Computed values

hydroxylated TiO2 (anatase) (001), 4.7 terminal OH/nm^2, reaction O-H* + Sn(NMe2)4 → O-Sn(NMe2)3* + HNMe2 (first ligand exchange), in-plane supercell area 1.28 nm²; r2SCAN+rVV10 (remark: the saddle covers only a later part of the step); Bader charge of the reacting Sn atom at the transition state: 2.12 e; Bader charge of the reacting N atom at the transition state: -1.15 e
SnO2(110) (rutile, fluorinated, F coverage 9.3 nm⁻²), ligand transfer F* + TiCl4 → Cl* + TiFCl3, which hands Cl to a top Sn atom (originally bonded to 5 O and 1 F), 1.29 nm² slab cell; r2SCAN+rVV10 (remark: sensitive to the slab's thickness); Bader charge of the reacting Sn atom at the transition state: 2.61 e; Bader charge of the reacting F atom at the transition state: -0.75 e; Bader charge of the reacting Ti atom at the transition state: 2.10 e; Bader charge of the reacting Cl atom at the transition state: -0.57 e